Calculated properties

r2SCAN run on TiAu2 [No. 71] finished: magnetization M = 0.00 Bohr magnetons per atom
r2SCAN run on Na2AgBi [P63/mmc] finished: magnetization M = 0.00 Bohr magnetons per atom
r2SCAN+rVV10 run on ZrCl3 [Pmmn] finished: magnetization M = 0.00 Bohr magnetons per atom
r2SCAN+rVV10 run on Na2GeP2Se6 [No. 149] finished: magnetization M = 0.00 Bohr magnetons per atom
r2SCAN run on TaVTc2 [No. 225] finished: magnetization M = 0.00 Bohr magnetons per atom
r2SCAN run on LiCaAlF6 (LiCAF) finished: magnetization M = 0.00 Bohr magnetons per atom
HSE06 run on MgHfP2 [R-3m] finished: magnetization M = 0.00 Bohr magnetons per atom
r2SCAN+rVV10 run on Hg3Au2S4 [I-42m] finished: magnetization M = 0.00 Bohr magnetons per atom
r2SCAN+U+rVV10 run on CrO(OH) [No. 19] finished: magnetization M = 0.00 Bohr magnetons per atom
HSE06 run on glaserite-type Cs1.5Na0.5MoO4 finished: magnetization M = 0.00 Bohr magnetons per atom
r2SCAN+U run on Mn2TiO6 [P42/mnm] finished: magnetization M = 0.00 Bohr magnetons per atom
r2SCAN+U run on LiV3O4 [No. 139] (remark: the magnetic order is undecided) finished: magnetization M = 0.00 Bohr magnetons per atom
r2SCAN run on PrRuTcO6 [No. 149] (remark: 4f moments left out) finished: magnetization M = 0.00 Bohr magnetons per atom
PBE run on NpPdAuGe2 [No. 119] finished: magnetization M = 0.00 Bohr magnetons per atom
r2SCAN0 run on BeH2B2O5 [No. 1] finished: magnetization M = 0.00 Bohr magnetons per atom
r2SCAN run on NaAgAl2S4 [No. 7] finished: magnetization M = 0.00 Bohr magnetons per atom